Calculated properties

the gas-phase ligand exchange Ni(dmap)2 + Si2H6 → NiH(dmap) + CH3N(CH3)CH2CH(CH3)OSiH2SiH3 (dmap: 1-dimethylamino-2-propoxide) was studied in ωB97X-D3(BJ), where its 298 K reaction entropy at 1 bar equals 61.2 J/(mol K) and its zero-point energy correction to the reaction enthalpy equals -4.2 kJ mol⁻¹.
Within ωB97X-D3(BJ), the exchange reaction SiH3N(CH3)2(g) + SnCl4(g) → SiH2ClN(CH3)2(g) + SnHCl3(g) is found to have a 298 K reaction entropy at 1 bar of 6.2 J/(mol K) and a zero-point energy correction to the reaction enthalpy of 1.1 kJ mol⁻¹.